When Fr2KInF6 (Fm-3m) is calculated with DFT-r2SCAN, the n(F 2p) per atom summed over filled states is 5.7 and the centroid of the occupied F 2p PDOS (E_VBM = 0) is -0.62 eV.
We ran r2SCAN+rVV10 on La2RhSe (Cmcm) and found that its n(La 5d) per atom summed over filled states is 2.0, its occupied La 5d band centre relative to E_F is -2.79 eV, its n(La 4f) per atom summed over filled states is 0.2, its occupied La 4f band centre relative to E_F is -2.26 eV, its n(Rh 4d) per atom summed over filled states is 8.3 and its occupied Rh 4d band centre relative to E_F is -2.42 eV.
We ran DFT-r2SCAN on V2Co3Ga (Cmmm) and found that its n(V 3d) per atom summed over filled states is 3.9, its occupied V 3d band centre relative to E_F is -2.31 eV, its n(Co 3d) per atom summed over filled states is 7.8, its occupied Co 3d band centre relative to E_F is -2.61 eV, its n(Ga 4s) per atom summed over filled states is 1.2 and its occupied Ga 4s band centre relative to E_F is -7.66 eV.
We ran r2SCAN+rVV10 on C7H15N3O5 (P21) and found that its n(C 2p) per atom summed over filled states is 2.5, its centroid of the occupied C 2p PDOS (E_VBM = 0) is -5.02 eV, its n(H 1s) per atom summed over filled states is 0.6, its centroid of the occupied H 1s PDOS (E_VBM = 0) is -5.60 eV, its n(O 2p) per atom summed over filled states is 4.8 and its centroid of the occupied O 2p PDOS (E_VBM = 0) is -2.60 eV.
We ran DFT-r2SCAN on Ca2NH (Fd-3m) and found that its n(N 2p) per atom summed over filled states is 4.9, its centroid of the occupied N 2p PDOS (E_VBM = 0) is -0.50 eV, its n(H 1s) per atom summed over filled states is 1.6 and its centroid of the occupied H 1s PDOS (E_VBM = 0) is -3.28 eV.
When Ag7Ga2Al2 (Imm2) is calculated with DFT-r2SCAN, the n(Al 3p) per atom summed over filled states is 2.5 and the occupied Al 3p band centre relative to E_F is -3.67 eV.
We ran DFT-r2SCAN on Y5Sn (Cmmm) and found that its n(Y 4d) per atom summed over filled states is 2.1, its occupied Y 4d band centre relative to E_F is -1.14 eV, its n(Sn 5s) per atom summed over filled states is 1.4, its occupied Sn 5s band centre relative to E_F is -7.55 eV, its n(Sn 5p) per atom summed over filled states is 3.2 and its occupied Sn 5p band centre relative to E_F is -2.31 eV.
When AuNb2Te4 (C2/m) is calculated with r2SCAN+rVV10, the n(Te 5p) per atom summed over filled states is 4.2 and the occupied Te 5p band centre relative to E_F is -3.41 eV.
When (NH4)4(UO2)2(C2O4)3(SCN)2·2H2O (P-1) is calculated with r2SCAN+rVV10, the n(S 3p) per atom summed over filled states is 4.2 and the centroid of the occupied S 3p PDOS (E_VBM = 0) is -1.42 eV.
We ran DFT-r2SCAN on YAgAs2 (Pnma) and found that its n(Y 4d) per atom summed over filled states is 2.1, its n(Ag 4d) per atom summed over filled states is 9.8, its occupied Ag 4d band centre relative to E_F is -4.77 eV, its n(As 4s) per atom summed over filled states is 1.6, its occupied As 4s band centre relative to E_F is -10.86 eV and its n(As 4p) per atom summed over filled states is 3.7.
When Co2CuGe2 (Pmma) is calculated with DFT-r2SCAN, the n(Co 3d) per atom summed over filled states is 8.0, the occupied Co 3d band centre relative to E_F is -2.04 eV, the n(Cu 3d) per atom summed over filled states is 9.7, the occupied Cu 3d band centre relative to E_F is -3.53 eV, the n(Ge 4s) per atom summed over filled states is 1.5 and the occupied Ge 4s band centre relative to E_F is -9.49 eV.
When SrZn2InAl (I4mm) is calculated with DFT-r2SCAN, the n(Zn 3d) per atom summed over filled states is 10, the occupied Zn 3d band centre relative to E_F is -7.44 eV, the n(In 5s) per atom summed over filled states is 1.5, the occupied In 5s band centre relative to E_F is -5.69 eV, the n(In 5p) per atom summed over filled states is 3.1 and the occupied In 5p band centre relative to E_F is -2.21 eV.
When orthorhombic La2CoO4 (Cmce) is calculated with r2SCAN+U, the n(La 5d) per atom summed over filled states is 1.2, the centroid of the occupied La 5d PDOS (E_VBM = 0) is -3.50 eV, the n(La 4f) per atom summed over filled states is 0.2, the centroid of the occupied La 4f PDOS (E_VBM = 0) is -2.63 eV, the n(Co 3d) per atom summed over filled states is 7.2 and the centroid of the occupied Co 3d PDOS (E_VBM = 0) is -2.68 eV.
We ran DFT-r2SCAN on Cu2ZrTeSe2 (C2/m) and found that its n(Te 5p) per atom summed over filled states is 4.5, its centroid of the occupied Te 5p PDOS (E_VBM = 0) is -2.88 eV, its n(Se 4p) per atom summed over filled states is 4.7 and its centroid of the occupied Se 4p PDOS (E_VBM = 0) is -3.82 eV.
When C12H19N3O5 (C2) is calculated with r2SCAN+rVV10, the n(C 2p) per atom summed over filled states is 2.6, the centroid of the occupied C 2p PDOS (E_VBM = 0) is -5.14 eV, the n(H 1s) per atom summed over filled states is 0.6, the centroid of the occupied H 1s PDOS (E_VBM = 0) is -5.36 eV, the n(O 2p) per atom summed over filled states is 4.7 and the centroid of the occupied O 2p PDOS (E_VBM = 0) is -3.54 eV.
When LaTaO4 (Cmc21) is calculated with DFT-r2SCAN, the n(La 5d) per atom summed over filled states is 1.0, the centroid of the occupied La 5d PDOS (E_VBM = 0) is -2.46 eV, the n(La 4f) per atom summed over filled states is 0.2, the centroid of the occupied La 4f PDOS (E_VBM = 0) is -1.32 eV, the n(Ta 5d) per atom summed over filled states is 2.3 and the centroid of the occupied Ta 5d PDOS (E_VBM = 0) is -3.48 eV.